First-principles data

Formula  Case  Method  Remark  Result
P-4m2 phase of GaAlAs₂ in which silicon substitutes for 12.5% of the gallium atoms (1.4×10²¹ dopants per cm³)  ordered alloy, periodic array of neutral dopants, at the undoped r2SCAN lattice, no spin-orbit coupling  TASK on r2SCAN geometries  the same calculation in HSE06 missed its lab check; the sampled k-points may miss some valleys  E_F − E_V 2.434 eV; m*_e,opt 0.381 m₀; Drude plasma frequency 2.22 eV
β-Si₃N₄(0001) terminated with 6.0 NH₂ and 6.0 NH groups per nm²  reaction N-Si(SiCl3)Cl2* + NH2 → N-Si(SiCl3)Cl(NH2)* + Cl (ligand's substitution by a radical; following N-H* + Si2Cl6 → N-Si(SiCl3)Cl2* + HCl; the grafted Si is bonded to one NH of the surface; SiCl3 = trichlorosilyl), 1.50 nm² cell  HSE06-D3(BJ)//r2SCAN+rVV10  not checked against measurements; a barrierless path may exist  E_a from the initial state of the path 0.47 eV; saddle-point energy relative to the reactant asymptote 0.25 eV